First-principles data

ωB97M-V/C-PCM//B3LYP-D4 run on oxidation of the Ge-Ge bond in the Ge(GeH3)3-GeH3 cluster (a model for germanium) by H2O2 in the presence of F⁻ in aqueous medium, 3 additional explicit water molecules, 1 M preassociated etchant, single-step oxidation (remark: this method missed its lab check; the change with temperature is unreliable; ωB97M-V's barriers for Ge and SiGe are far above those from measured etch rates) finished: log10 k (Eyring, per bond, k in s⁻¹, 80 °C, 1 M preassociated etchant) = -11.7